DFT results

At the r2SCAN meta-GGA level, Y4Ir2Ag (R-3m) shows an unscreened Drude plasma energy of 4.23 eV, a minimum unscreened plasma energy over polarizations of 4.06 eV, a lowest-energy plasmon of 11.65 eV, a Q$_{LSP}$ (−ε′/ε″) at 633 nm of 0.20, an opaque-surface solar absorptance α$_{sol}$ of 48 % and a light transmittance τ$_v$ of a 10 nm layer of 38 %. At the r²SCAN+rVV10 shifted to the HSE06 gap level, Ca3OTe2 (C2/c) shows a zero-frequency electronic refractive index of 2.29, a high-frequency relative permittivity of 5.25, a refractive index n (λ = 589 nm) of 2.43, a zero-frequency electronic birefringence Δn(0) of 0.052, a Δn(589 nm) of 0.068 and a V$_d$ of 13. At the r2SCAN meta-GGA level, Ru$_3$NiP$_8$ (No. 10) shows a CIELAB lightness L* of 72, an a* value of -1, a color parameter b* of -2 and a CIELAB chroma C* of 3. At the r2SCAN meta-GGA level, ordered Au$_2$In$_{0.5}$Ga$_{0.5}$Sn (No. 74) shows an unscreened Drude plasma energy of 8.33 eV, a minimum unscreened plasma energy over polarizations of 8.23 eV, a lowest-energy plasmon of 10.33 eV, a Q$_{LSP}$ (−ε′/ε″) at 633 nm of 1.2, an opaque-surface solar absorptance α$_{sol}$ of 14 % and a light transmittance τ$_v$ of a 10 nm layer of 16 %. At the r²SCAN+rVV10 level, C$_{14}$H$_{24}$Cu$_2$O$_{22}$ (No. 2) shows an enthalpy of formation of -0.8 eV per atom. According to r2SCAN meta-GGA, GaMnMo$_2$N (No. 123) has a calculated band-gap energy of 0.0 eV. At the r2SCAN meta-GGA level, ZnIr$_2$Zr (No. 123) shows a mean Bader effective charge Q$_B$ of Zr of 1.81 e, a mean Bader effective charge Q$_B$ of Ir of -1.15 e and a mean Bader effective charge Q$_B$ of Zn of 0.50 e. At the r2SCAN meta-GGA level, Zn$_9$Cu$_4$La$_{11}$ (No. 65) shows a mean Bader effective charge Q$_B$ of La of 1.12 e, a mean Bader effective charge Q$_B$ of Cu of -1.00 e and a mean Bader effective charge Q$_B$ of Zn of -0.93 e.